Calculated properties

At the r2SCAN+D3(BJ)-ATM+SOC level, ordered MgS0.2Se0.8 [R3m] shows a formation energy of -1.5 eV/atom. According to HSE06, Ca6SeS4 [C2/m] has a formation energy of -2.1 eV/atom. At the rVV10 level, NbHfSe4 [P2/m] shows a formation energy of -1.0 eV/atom. At the LDA level, CdAl2GeSbAs3 [Cm] shows a formation energy of -0.2 eV/atom. At the r2SCAN-L level, Ag3Nb [P4/nmm] shows a formation energy of 0.2 eV/atom. According to PBEsol, TiTaC [P31m] has a formation energy of -0.6 eV/atom. At the LDA level, AlAuO2 [Pna2_1] (remark: doubtful: it includes the strain energy of another functional's geometry) shows a formation energy of -1.8 eV/atom. According to MS0, HgAgLiSiSe3Te [P1] has a formation energy of -0.5 eV/atom. At the rVV10 level, BiGeSbSe4 [R3m] shows a formation energy of -0.3 eV/atom. At the r²SCAN level, AlNiRuNb [P4mm] shows a formation energy of -0.4 eV/atom. According to MS-PBEl, Lu2YMgO [P4/mmm] has a formation energy of -1.1 eV/atom. According to SCAN, AuSiAs [R3m] (remark: doubtful: it includes the strain energy of another functional's geometry) has a formation energy of -0.1 eV/atom. According to r2SCAN+D3(BJ), VSn3S7Te [P3m1] has a formation energy of -0.6 eV/atom. According to SCAN+rVV10, SnGeBi2Te5 [R3m] has a formation energy of -0.1 eV/atom. At the HSE06 level, CaCdAl4 [F-43m] (remark: doubtful: it includes the strain energy of another functional's geometry) shows a formation energy of -0.1 eV/atom. At the PBEsol level, Pt6Ge2S [P-62m] shows a formation energy of -0.2 eV/atom.